Computed values

(110) face of bare tantalum, ordered monolayer of the thiol C8H18S (R-SH → RS* + ½ H2, R = octyl), 3.72 molecules per square nanometre, with 2 in the computational cell | BEEF-vdW on rev-vdW-DF2 geometries (remark: this kind of calculation missed its lab check; such changes were mostly too negative) | work function change upon coating -2.05 eV
(100) face of bare copper, ordered monolayer of the thiol C2H6S (R-SH → RS* + ½ H2, R = ethyl), 4.51 molecules per square nanometre, with 2 in the computational cell | BEEF-vdW on rev-vdW-DF2 geometries (remark: this kind of calculation missed its lab check; without the metal adatoms that real thiolates bind; such changes were mostly too negative) | work function change upon coating -1.14 eV
clean (001) surface of monoclinic HfO2, ordered monolayer of the thiol C18H38S (R-SH → RS* + H*, R = octadecyl, H* on a surface anion), 3.79 molecules per square nanometre, with 1 in the computational cell | r2SCAN+rVV10 on rev-vdW-DF2 geometries (remark: this kind of calculation missed its lab check; such changes were mostly too negative) | coating-induced vacuum level shift without band bending -1.17 eV
alpha-phase Al2O3 with a clean exposed (0001) plane, ordered monolayer of the thiol C10H5F17S (R-SH → RS* + H*, R = 1H,1H,2H,2H-perfluorodecyl, H* on a surface anion), 3.41 molecules per square nanometre, with 2 in the computational cell | BEEF-vdW on rev-vdW-DF2 geometries (remark: this kind of calculation missed its lab check; such changes were mostly too negative) | coating-induced vacuum level shift without band bending 0.99 eV
bare anatase TiO2(101), ordered monolayer of the carboxylic acid C5H10O2 (R-COOH → RCOO* + H*, R = butyl, H* on a surface anion), 2.58 molecules per nm², 1 per cell | BEEF-vdW on rev-vdW-DF2 geometries (remark: this kind of calculation missed its lab check; such changes were mostly too negative) | coating-induced vacuum level shift without band bending -1.23 eV
bare Ru(0001), ordered monolayer of the phosphonic acid C12H24F3O3P (R-PO(OH)2 → RPO3H* + ½ H2, R = 12,12,12-trifluorododecyl), 3.17 molecules per nm², 1 per cell | optB88-vdW on rev-vdW-DF2 geometries (remark: this kind of calculation missed its lab check; such changes were mostly too negative; noisy by about 0.05 eV) | work function change upon coating -1.54 eV
bare W(110), ordered monolayer of the phosphonic acid C2H7O3P (R-PO(OH)2 → RPO3H* + ½ H2, R = ethyl), 4.72 molecules per nm², 1 per cell | r2SCAN+rVV10 on rev-vdW-DF2 geometries (remark: this kind of calculation missed its lab check; such changes were mostly too negative) | work function change upon coating -3.25 eV
(111) face of bare gold, ordered monolayer of the carboxylic acid C13H26O2 (R-COOH → RCOO* + ½ H2, R = dodecyl), 5.49 molecules per square nanometre, with 2 in the computational cell | rev-vdW-DF2 (remark: this kind of calculation missed its lab check; such changes were mostly too negative; without the herringbone reconstruction) | work function change upon coating -1.03 eV
clean TiN(100) surface, ordered monolayer of the amine C18H39N (R-NH2 → RNH2*, R = octadecyl), 4.48 molecules per square nanometre, with 2 in the computational cell | BEEF-vdW on rev-vdW-DF2 geometries (remark: this kind of calculation missed its lab check; such changes were mostly too negative) | work function change upon coating -1.27 eV
clean Cu2O(111) surface, ordered monolayer of the carboxylic acid C13H10O2 (R-COOH → RCOO* + H*, R = biphenyl-4-yl, H* on a surface anion), 4.84 molecules per square nanometre, with 3 in the computational cell | BEEF-vdW on rev-vdW-DF2 geometries (remark: this kind of calculation missed its lab check; such changes were mostly too negative; a non-stoichiometric surface may be more stable; not every molecule is bonded to the surface; protons moved, so the layer isn't quite the equation's product; includes a rearrangement of the surface) | coating-induced vacuum level shift without band bending -1.92 eV
α-quartz SiO2(0001) with 9.7 geminal silanols per nm², ordered monolayer of the silanetriol C11H26O3Si (O-H* + R-Si(OH)3 → O-Si(OH)2R* + H2O, R = undecyl), 3.25 molecules per nm², 2 per cell | rev-vdW-DF2 (remark: this kind of calculation missed its lab check; such changes were mostly too negative; the silanes aren't cross-linked; includes a rearrangement of the surface) | coating-induced vacuum level shift without band bending -0.31 eV
Si(111) with every atop Si site capped by one H atom, ordered monolayer of the alkene C20H40 (Si-H* + R-CH=CH2 → Si-CH2CH2R*, R = octadecyl), 3.13 molecules per square nanometre, with 2 in the computational cell | BEEF-vdW on rev-vdW-DF2 geometries (remark: this kind of calculation missed its lab check; such changes were mostly too negative) | coating-induced vacuum level shift without band bending -0.68 eV
4H-SiC(0001), with one OH on each top Si atom, ordered monolayer of the silanetriol C12H28O3Si (O-H* + R-Si(OH)3 → O-Si(OH)2R* + H2O, R = dodecyl), 4.88 molecules per square nanometre, with 2 in the computational cell | BEEF-vdW on rev-vdW-DF2 geometries (remark: this kind of calculation missed its lab check; on the hexagonally stacked one of this polytype's two terraces; such changes were mostly too negative; the silanes aren't cross-linked) | coating-induced vacuum level shift without band bending -0.03 eV
bare Mo(110), ordered monolayer of the carboxylic acid C13H26O2 (R-COOH → RCOO* + ½ H2, R = dodecyl), 4.77 molecules per nm², 1 per cell | optB88-vdW on rev-vdW-DF2 geometries (remark: this kind of calculation missed its lab check; such changes were mostly too negative; noisy by about 0.05 eV; a carboxylate has bent over, and binds through its carbon too) | work function change upon coating -0.83 eV
Ge(100)-(2×1), with one H on each dimer atom, ordered monolayer of the alkene C12H7F17 (Ge-H* + R-CH=CH2 → Ge-CH2CH2R*, R = 1H,1H,2H,2H-perfluorodecyl), 3.13 molecules per nm², 2 per cell | rev-vdW-DF2 (remark: this kind of calculation missed its lab check; such changes were mostly too negative) | coating-induced vacuum level shift without band bending 0.50 eV
clean (001) surface of monoclinic WO3, ordered monolayer of the phosphonic acid C10H6F17O3P (R-PO(OH)2 → RPO3H* + H*, R = 1H,1H,2H,2H-perfluorodecyl, H* on a surface anion), 3.69 molecules per square nanometre, with 2 in the computational cell | BEEF-vdW on rev-vdW-DF2 geometries (remark: this kind of calculation missed its lab check; such changes were mostly too negative; protons moved, so the layer isn't quite the equation's product) | coating-induced vacuum level shift without band bending -0.13 eV
(0001) face of bare cobalt, ordered monolayer of the alcohol C4H10O (R-OH → RO* + ½ H2, R = butyl), 3.81 molecules per square nanometre, with 1 in the computational cell | BEEF-vdW on rev-vdW-DF2 geometries (remark: this kind of calculation missed its lab check; such changes were mostly too negative) | work function change upon coating -1.69 eV
(111) face of bare nickel, ordered monolayer of the thiol C2H6S (R-SH → RS* + ½ H2, R = ethyl), 3.85 molecules per square nanometre, with 1 in the computational cell | BEEF-vdW on rev-vdW-DF2 geometries (remark: this kind of calculation missed its lab check; such changes were mostly too negative) | work function change upon coating -1.75 eV
(111) face of bare rhodium, ordered monolayer of the phosphonic acid C12H27O3P (R-PO(OH)2 → RPO3H* + ½ H2, R = dodecyl), 3.22 molecules per square nanometre, with 1 in the computational cell | r2SCAN+rVV10 on rev-vdW-DF2 geometries (remark: this kind of calculation missed its lab check; such changes were mostly too negative) | work function change upon coating -1.34 eV
clean (-111) surface of monoclinic ZrO2, ordered monolayer of the thiol C8H18S (R-SH → RS* + H*, R = octyl, H* on a surface anion), 4.51 molecules per square nanometre, with 2 in the computational cell | optB88-vdW on rev-vdW-DF2 geometries (remark: this kind of calculation missed its lab check; such changes were mostly too negative; protons moved, so the layer isn't quite the equation's product) | coating-induced vacuum level shift without band bending -0.56 eV